Simulation summary

We ran hybrid DFT (HSE06) on Ta replacing Be (TaBe) in wurtzite BeO [P6₃mc, No. 186] and found that its nearest-neighbor Ta-O distance (charge state -4) is 2.00 angstrom and its Ta off-site displacement, q = -4 is 0.47 angstrom.
When the etch step (*N)2SiF2 + HF(g) → (*N)SiF3 + *NH (HF breaking the Si-N back bond; once the site has reacted with 1 HF) on amorphous Si3N4 with 4.3 F and 4.3 NH per nm² (at the Si that starts bonded to F at 1.58, F at 1.58, N at 1.72 and N at 1.74 Å, whose 1.72 Å bond breaks, 1.16 nm² cell) is calculated with HSE06-D3(BJ)//r²SCAN+rVV10 (remark: not checked against measurements; one patch of a glass that a learned potential made; one site of one small amorphous model; the surface is metastable, as it has a lower form), the adsorption energy of the pre-reaction complex (negative if exothermic) is -0.39 eV and the ΔE_rxn (separated reactants → product, best site found) is -1.38 eV.
We ran B2GP-PLYP-D3(BJ)//ωB97X-D3(BJ) on the gas-phase dissociation BH(OH)2 → BH(OH) + OH (remark: not checked against measurements) and found that its bond dissociation energy (BDE) at 0 K is 6.31 eV.
When the reaction Mo(CH2CHCH2)Cp(CO)2* → MoCp(CO)2* + CH2CHCH2* on Mo(110) precovered with 4.6 H per nm² (1.75 nm² cell) is calculated with rev-vdW-DF2 (remark: this method missed its lab check on clean surfaces' barriers; only an estimate, as no saddle converged), the transition-state energy relative to the gas-phase reactant is -4.98 eV.
When missing O atom near the interface of amorphous ZrO₂ with amorphous Al₂O₃ (4.2 Å into the amorphous ZrO2 from interface 1, at a site bonded to 3 Zr) is calculated with hybrid DFT (HSE06) (remark: one site in one model; the glass itself may hold the carrier; this method missed its lab check), the optical (vertical) transition level ε_opt(-2→-1) with respect to the valence band maximum of amorphous ZrO₂ is 4.04 eV, the reorganization energy in the final charge state, q = -2 → -1 is 0.75 eV and the configuration-coordinate difference ΔQ between the -1 and -2 charge states is 3.3 amu^½ Å.
When a surface Zr atom (bonded to 6 O; 1.3 Å below the adsorbate-free surface's top heavy atom) beside reacted Cl2 (split into Cl (on Zr) and ClHO (with OH from the slab, on Zr)) on hydroxylated (-111) surface of monoclinic ZrO₂ with 4.5 bridging OH groups per nm² (coverage 0.75 per nm²) is calculated with r²SCAN ΔSCF on r²SCAN+rVV10 geometries (remark: its lab check passed, but had no case like this; other products may be lower; less sure for a transition metal in a compound), the Zr 3d5/2 BE shift from the substrate signal is 0.38 eV, the Zr 3d5/2 core-level shift excluding final-state screening, relative to the same line of the substrate is 0.29 eV and the final-state contribution to the Zr 3d5/2 core-level shift relative to the substrate peak is 0.09 eV.
When a surface Co atom (bonded to 7 Si, and to C of the adsorbate; 0.4 Å below the adsorbate-free surface's top heavy atom) beside reacted CF3COOH (split into OH (on Co and Si) and C2F3O (on Co and Si)) on adsorbate-free (111) surface of CoSi₂ with Si/Co/Si as its top three atomic layers (coverage 0.91 per nm²) is calculated with RPBE ΔSCF on r²SCAN+rVV10 geometries (remark: its lab check passed, but had no case like this; its calibration, in a metal, may not carry over; other products may be lower), the Co 2p3/2 binding energy (referenced to the Fermi level, calibrated to one measured line) is 779.05 eV.
When the gas-phase reaction BiH2(iBu) → BiH + isobutane is calculated with ωB97M-V//PBE0-D3(BJ) (remark: not checked against measurements; the products need a change of spin), the Δ‡H at 298 K (one step) is 146.5 kJ mol⁻¹, the one-step Gibbs energy of the transition state relative to the reactants at 298 K and 1 bar is 147 kJ mol⁻¹, the one-step Gibbs energy of the transition state relative to the reactants at 500 K and 1 bar is 146 kJ mol⁻¹ and the one-step Gibbs energy of the transition state relative to the reactants at 700 K and 1 bar is 146 kJ mol⁻¹.
We ran PBE0-D3(BJ)//ωB97X-D3(BJ) on dissociative electron attachment to gas-phase Rh(O)H yielding O⁻ and RhH (remark: not checked against measurements) and found that its thermodynamic threshold (T = 0 K) is 2.24 eV.
When gaseous Ga(allyl) (name: (allyl)gallium) is calculated with ωB97M-V//ωB97X-D3(BJ), the C 2p character of the vertically ionized orbital is 73 %, the Ga 4p character of the vertically ionized orbital is 16 %, the Ga 4s character of the vertically ionized orbital is 5 % and the √⟨r²⟩ of the orbital emptied upon vertical ionization is 1.9 angstrom.
We ran detailed balance with unit sticking on r²SCAN+rVV10//rev-vdW-DF2 on AlF₂I/NiAl(110) with mixed Al/Ni termination (remark: the same calculation in rev-vdW-DF2 missed its lab check on binding energies; a bond is so stretched that an adsorbate may be little more than its pieces) and found that its log10(kd/s⁻¹) for desorption at 200 °C is -8.4, its log10(kd/s⁻¹) for desorption at 300 °C is -4.0 and its log10(kd/s⁻¹) for desorption at 400 °C is -1.0.
We ran scalar-relativistic ωB97M-V on an isolated pair of neutral Tc atoms (lowest electronic state found, classical scattering by the repulsive part of the potential, by centre-of-mass energy) (remark: not checked against measurements) and found that its cross section for momentum transfer at an energy of 100 eV is 4.35 Å², its cross section for momentum transfer at an energy of 300 eV is 2.96 Å², its cross section for momentum transfer at an energy of 1000 eV is 1.76 Å² and its cross section for momentum transfer at an energy of 3000 eV is 0.942 Å².
We ran r²SCAN+rVV10 with HSE06 band edges on Ta replacing In (TaIn) in InSb-I (remark: a charge may not be stable; this method missed its lab check) and found that its maximum stable charge state, q_max is 2 e.
We ran harmonic transition-state theory on optB88-vdW//rev-vdW-DF2 on the reaction Mo((CH3)3CN)(N(CH3)2)2* → Mo(N(CH3)2)2* + (CH3)3CN* on Mo/N-terminated β-Mo2N(001) (remark: the same calculation in rev-vdW-DF2 missed its lab check on barriers; the program warned about an electronic state; the barrier may be too low, as DFT didn't follow the whole path) and found that its log₁₀ of the forward rate constant kf (s⁻¹) at 200 °C is 2.8, its log₁₀ of the forward rate constant kf (s⁻¹) at 300 °C is 4.6, its log₁₀ of the forward rate constant kf (s⁻¹) at 400 °C is 5.9 and its log10 of the site-normalized backward rate constant in s⁻¹ at unit coverages, 300 °C is 3.2.
We ran transition-state theory on rev-vdW-DF2//r²SCAN+rVV10 on the reaction [C4H7O2]* + MoCl5 → Cl* + [C4H7O2]MoCl4* at a full inhibitor layer of butanoic acid (bound by nPrCOOH + OH* → C4H7O2* + H2O; 4.5 per nm²) on OH-terminated amorphous Al₂O₃ (7.2 OH nm⁻²) (1.11 nm² cell, gas at 10 Pa) (remark: not checked against measurements; from a constrained structure, not a true saddle; one patch of a glass that a learned potential made; the constraint may raise the top; the slab has a lower form; with estimated vibrations) and found that its Arrhenius activation energy of the surface reaction starting from the adsorbed state at 400 °C is 0.90 eV, its log10 of the forward rate constant from the adsorbed state (s⁻¹) at 400 °C is 3.6 and its log10 of forward reaction events per site per second at 400 °C, disregarding the reverse reaction is -6.1.
When a Zn atom (bonded to 4 O; 3.59 Å from the defect) at an O vacancy (charge 0; the missing O was bonded to 3 In and 1 Zn; nearest metals Zn at 1.7 Å, In at 2.1 Å, In at 2.1 Å, In at 2.6 Å and In at 3.5 Å) in amorphous In-Ga-Zn oxide (In:Ga:Zn = 2:1:1) is calculated with DFT (r2SCAN) (remark: not checked against measurements; a learned potential made the glass; with the core hole its sign may differ), the ΔEB(Zn 1s, initial state) with respect to the pristine-film Zn average is 0.00 eV and the initial-state Zn 1s core-level shift (CLS) from the same atom's binding energy in the pristine structure is -0.17 eV.
We ran r²SCAN+rVV10 on Al2 supported on H-capped Si(111), with a single H atom per top-layer Si atom (remark: this method missed its lab check; reactions weren't searched for, so a lower one may exist) and found that its energy of a surface-bond-breaking form relative to the ground-state intact form is -1.27 eV.
We ran DFT (r2SCAN) on an O atom (bonded to 1 In and 3 Zn; 3.19 Å from the defect) at interstitial H (charge -1; as a hydroxyl; nearest metals In at 2.6 Å, Zn at 2.7 Å, In at 2.8 Å, Zn at 2.8 Å and Zn at 2.9 Å) in amorphous oxide of In and Zn in the atomic ratio 1:2 (remark: such values missed their lab check; a learned potential made the glass; metals trap two of the electrons, and in HSE06 such forms are almost never as stable as charge +1; includes a lasting rearrangement of the glass) and found that its C_Q(¹⁷O) is -2.32 MHz and its EFG asymmetry parameter η is 0.53.
When the reaction Ru(EtCp)2 → C14H17Ru* + H* (by C-H scission, on the surface's metal atoms; Ru(EtCp)2 = bis(ethylcyclopentadienyl)ruthenium) at a full inhibitor layer of ethanol (bound by EtOH → C2H5O* + ½ H2; 6.7 per nm²) on TiN(100) (clean surface) (1.78 nm² cell) is calculated with optB88-vdW//r²SCAN+rVV10 (remark: not checked against measurements; other bonds change too), the ΔE, separated reactants → adsorbed products is 1.77 eV.
When Li adatom on free-standing O-doped 1H-MoTe₂ monolayer (one upper-face Te replaced by O) (where it lands from below) is calculated with r²SCAN+rVV10 (remark: this method missed its lab check), the z − z_mid, with z_mid the mid-plane of the sheet is -3.43 angstrom.
When a free-standing (100) slab of antipolar orthorhombic (Pbca) HfO₂ with 6 cation layers (indexed on a 10.0 × 5.2 × 5.0 Å cell, at +1.5% biaxial strain, bare) is calculated with r²SCAN+rVV10 (remark: not checked against measurements), the in-plane stress σ along the 5.12 Å cell vector (bulk reference at the same strain, + tensile, − compressive) is 6.47 GPa, the in-plane stress perpendicular to the 5.12 Å cell edge in the bulk crystal at the same strain (tensile positive) is 6.93 GPa and the bulk shear stress magnitude τ at the same strain (in-plane, along the 5.12 Å cell edge) is 0.00 GPa.
We ran r²SCAN+rVV10 on rev-vdW-DF2 geometries on an ordered monolayer of the thiol C12H10S (R-SH → RS* + ½ H2, R = biphenyl-4-yl) on Cu(100) (clean surface) (4.51 molecules per nm², 2 per cell) (remark: not checked against measurements) and found that its Φ_bare is 4.65 eV.
When monoclinic (P21/c) HfO2 with Ca on 6.25% of the cation sites and Mo on 6.25% of the cation sites (stress-free, one quasi-random Hf28Ca2Mo2O64 cell) is calculated with hybrid DFT (HSE06) (remark: not checked against measurements), the pseudocubic short-axis length is 5.132 angstrom, the intermediate pseudo-cubic cell parameter is 5.176 angstrom and the max(apc, bpc, cpc) is 5.316 angstrom.
We ran r²SCAN with spin–orbit coupling + Boltzmann transport with a constant relaxation time on Tl₂Pd [I4/mcm, No. 140] (r2SCAN structure) (remark: the same calculation in r2SCAN missed its lab check on Hall coefficients for a constant mean free path; the mean Hall coefficient's sign depends on the scattering that is assumed) and found that its ordinary RH at 295 K (H ∥ a, low-field limit, negative if electron-like) is 1.71 ×10⁻¹⁰ m³/C, its ordinary Hall coefficient R0 in the low-field limit (T = 295 K, H ∥ c, negative for electrons) is -0.671 ×10⁻¹⁰ m³/C and its direction-averaged ordinary low-field Hall coefficient RH at 295 K (negative for electrons) is 0.916 ×10⁻¹⁰ m³/C.
We ran HSE06-D3(BJ)//r²SCAN+rVV10 on the reaction O-H* + Ru(EtCp)(dmpd) → O-Ru(EtCp)* + Hdmpd (Ru(EtCp)(dmpd) = (2,4-dimethylpentadienyl)(ethylcyclopentadienyl)ruthenium) on Cu₂O(100) surface bearing 5.6 bridging OH groups per nm², representing the native oxide of copper (1.43 nm² cell) (remark: r2SCAN+rVV10 missed its lab check on barriers; the saddle may be that of another motion) and found that its transition-state energy referenced to the reactants at infinite separation is 0.18 eV.
We ran DFT (r2SCAN) on a Si dangling bond (backed by three Si, a model of the Pb1 centre) near the interface of SiO₂/Si(001) interface (model 2) (1.1 Å into the Si from interface 2, total charge -1, reaction: Si-H + H in a bond of the channel → bare Si + H2) (remark: one path at one site in one model; the bonds that change differ from those named; only H's modes are counted; the same calculation in HSE06 missed its lab check) and found that its ΔE_ZPE‡ (forward, H) is -0.116 eV, its ZPE(TS) − ZPE(initial state), D isotope is -0.082 eV, its zero-point vibrational energy correction to the reverse activation barrier, ordinary hydrogen (¹H) is -0.097 eV, its ΔZPE of the reverse barrier with deuterium is -0.069 eV, its reaction ZPE change, products minus reactants, with ¹H is -0.019 eV and its ZPE correction to the reaction energy (D) is -0.013 eV.
We ran HSE06 on r²SCAN geometries on a metal with a share of the trapped electrons at interstitial H (charge -1; with two electrons trapped on metals) in a-InGaZnO₄ (low density, 5.24 g/cc) (remark: such values missed their lab check; a learned potential made the glass; most sites include a lasting rearrangement of the glass; most sites are probably less stable than at charge +1) and found that its mean abs(C_Q) of ⁷¹Ga for 10 sites with Ga as that atom is 23.0 MHz, its lower end of the range of unsigned ⁷¹Ga quadrupole couplings C_Q at 10 such gallium sites is 12.5 MHz, its largest magnitude of the ⁷¹Ga quadrupole coupling constant C_Q over 10 sites where the metal is Ga is 36.4 MHz and its 1σ site-to-site scatter of the unsigned ⁷¹Ga quadrupole coupling C_Q (e²qQ/h) for 10 sites where the atom in question is Ga is 8.9 MHz.
When the product complex of the vapor-phase ligand redistribution GeCl₄ + AlI₃ → GeCl₃I + AlClI₂ (singlet) is calculated with PBE0-D3(BJ)//ωB97X-D3(BJ) (remark: not checked against measurements), the H − H(separated reactants) at 298 K is -52.8 kJ mol⁻¹.
When an As_2O≡Ga• centre near the interface of Al₂O₃ on cation-terminated In₀.₅Ga₀.₅As(001) (0.5 Å into the In0.5Ga0.5As from interface 2, the lower cation-terminated (001) face of In0.5Ga0.5As against Al2O3, total charge 0, reaction: Ga-H + H2O → Ga-OH + H2) is calculated with r²SCAN+rVV10 (remark: one path at one site in one model; an end point may not be fully relaxed; more than one step, with one saddle converged; not checked against measurements), the forward activation energy is 0.79 eV.
We ran ωB97X-D3(BJ) on gaseous Mo(N2) (name: (dinitrogen)molybdenum) and found that its Hirshfeld partial charge on molybdenum is 0.00 e, its Hirshfeld charge on the dinitrogen ligand is 0.00 e, its Hirshfeld spin population on the Mo atom is 5.98 and its Hirshfeld spin population on the dinitrogen ligand is 0.02.
We ran RPBE at r²SCAN's lattice on the C–C complex (CSi–CO) in quartz (SiO₂) [P3₂21, No. 154] (charge +2, C1 symmetry, local vibrational mode: the highest of 4) (remark: its lab check passed, but had no case like this) and found that its harmonic wavenumber ν̃ is 1571 1/cm.
When the reaction Ru(EtCp)2 → Ru(EtCp)* + EtCp* (Ru(EtCp)2 = bis(ethylcyclopentadienyl)ruthenium) at a full inhibitor layer of bis(dimethylamino)dimethylsilane (bound by SiMe2(NMe2)2 → SiC6H17N2* + ½ H2; 0.7 per nm²) on bare (0001) face of cobalt (1.47 nm² cell) is calculated with rev-vdW-DF2//r²SCAN+rVV10 (remark: not checked against measurements; the inhibitors move aside, over an unknown barrier), the ΔE, separated reactants → adsorbed products is -1.99 eV.